Simulation summary

compound, symmetry, method, result, experiment
Rh, Fm-3m, r2SCAN meta-GGA, DOS within ~0.2 eV of EF 1.248 states/eV per atom; average vF 6.342 10⁵ m/s; Hill shear modulus 161.3 GPa; modulus of elasticity (Hill average) 406.4 GPa; C11 444.2 GPa; C12 200.1 GPa, "shear modulus 150 GPa (fcc), Young's modulus 378.93 GPa (A1), C11 413 GPa (single crystal), C12 194 GPa (fcc, 300 K)"
CrVO₃, R3̄, RPBE, DOS within ~0.2 eV of EF 0.525 states/eV per atom; spin polarization near the Fermi level -99.99 %; highest spin moment of any atom 2.580 Bohr magnetons, -